[HSE06 ΔSCF on r2SCAN geometries] ordered Hf0.5Zr0.5O2 (Pc), Sr-Y pair (SrHf–YHf), polar orthorhombic phase, Hf and Zr in alternate (001) planes, charge -1, atom: Y with 8 O at 2.11 to 2.61 Å, part of the defect (remark: such values missed their lab check, which had only other elements): Y 3d core-level shift with respect to Y_Hf in the -1 charge state = 0.13 eV
[HSE06 ΔSCF on r2SCAN geometries] monoclinic ZrO2, Y-vacancy pair (YZr–VO), charge -1, on the O site with 3 Zr at 2.05 to 2.16 Å, atom: Y with 6 O at 2.16 to 2.38 Å, part of the defect (remark: such values missed their lab check, which had only other elements): Y 3d core-level shift with respect to Y_Zr in the -1 charge state = -0.27 eV